compound & symmetry & case & method & remark & result \\
\hline
bond-breaking step CHCC* → CH* + C2* on the Al/Cu-terminated (101) slab of θ-CuAl₂ & - & - & RPBE//rev-vdW-DF2 & the surface itself rearranges & activation barrier from the adsorbed reactant 1.56 eV \\
activated complex for oxygen diffusion into the (101̄1) face of ruthenium & - & the most weakly bound atom of an adsorbed layer of 4.5 O atoms/nm² (3 per cell), with the others left on the surface, between its most stable site up to 2.15 Å deep and that 2.15 to 4.3 Å deep & rev-vdW-DF2 & - & height of O above the clean surface's top atoms -2.61 Å; distance from O to the nearest Ru 1.87 Å; distance from O to the nearest other O of the layer 4.19 Å; Bader charge of O -0.94 e \\
amorphous In-Ga-O with In:Ga = 1:5 & - & O atom (bonded to 3 Ga at 1.85 to 1.90 Å) (the highest in coupling of 3 such), defect-free, quenched sample 7 & HSE06 on r2SCAN geometries & such values missed their lab check; a learned potential made the glass & quadrupole coupling C_Q of ¹⁷O 6.39 MHz \\
one Sc atom on a perfect GaSe monolayer without a substrate & - & - & HSE06+rVV10 on r2SCAN+rVV10 geometries & the same calculation in r2SCAN+rVV10 missed its lab check; may not be converged & energy relative to the free atom (at the transition state for passing through) -1.58 eV \\
zinc-blende boron nitride & - & Bi atom occupying a B lattice site (Bi_B) & HSE & not converged with the cell's size & zero phonon line (electron capture at charge +2) 3.06 eV; relaxation energy (electron capture at charge +2) 0.61 eV; mean phonon energy (electron capture at charge +2) 135 meV; lower bound on the Huang Rhys factor (electron capture at charge +2) 4.5; classical barrier to nonradiative capture (electron capture at charge +2) 2.44 eV; emission peak if radiative (electron capture at charge +2) 2.45 eV \\
ordered In₀.₁₂₅Al₀.₈₇₅N & Cm & Pd atom occupying an Al lattice site (Pd_Al), an ordered alloy, on the 2a site with 4 N neighbours at a mean 1.91 Å & r²SCAN & - & distance from the Pd atom to its nearest neighbour, N (charge -1) 2.16 Å; displacement of the Pd atom from the lattice site (charge -1) 0.06 Å; distance from the Pd atom to its nearest neighbour, N (charge -2) 2.19 Å; displacement of the Pd atom from the lattice site (charge -2) 0.11 Å; distance from the Pd atom to its nearest neighbour, N (charge -3) 2.22 Å; displacement of the Pd atom from the lattice site (charge -3) 0.46 Å \\
monoclinic hafnium oxide & P2₁/c & complex of a Sc atom occupying a Hf lattice site and a Sn atom occupying a Hf lattice site (Sc_Hf–Sn_Hf), charge 0, spin 1/2, about C1 symmetry, nucleus: O with 3 Hf at 2.04 to 2.19 Å, 2.69 Å from the atom with the most spin & DD-PBE0 on HSE06 geometries & the sign means little, as η is near 1 & quadrupole coupling eQVzz/h of ¹⁷O -1.53 MHz \\
*SiH₄ + *F → *SiH₃ + *HF on tetragonal WSi₂(112), Si-terminated, with 16.9 F/nm² preadsorbed & - & 1.24 nm² cell & r2SCAN+rVV10//rev-vdW-DF2 & the same calculation in rev-vdW-DF2 missed its lab check on clean surfaces' barriers; the layer has a lower arrangement that the search missed; the surface itself rearranges; the layer rearranges into a higher form than its reference, and a lower one may exist; may include a further rebuilding of the surface & energy of the transition state less that on the clean surface, both relative to the gas 1.32 eV \\